{"compound": "Pd3Pt3GeSi2", "space_group": "P-6", "method": "MACE-MPA-0 (machine-learned potential)", "formation energy [eV per atom]": -0.64}